First-principles data

[HSE06] titania in P4_2/mnm, No. 136, in the GeO2 lattice: calculated smallest direct gap = 3.418 eV; vs measured: unstrained TiO2 (rutile, P42/mnm): smallest direct gap 3.2 eV
[PBEsol] PdNi in R-3m, No. 166 (remark: doubtful: it includes the strain energy of another functional's geometry): formation energy = 0.09 eV/atom
[r2SCAN] Ga4N3P in P-43m, No. 215 (remark: without LO-TO splitting): highest zone-center phonon frequency = 565 cm-1
[HSE06] ScAlSb2 in R3m, No. 160: calculated band gap = 1.47 eV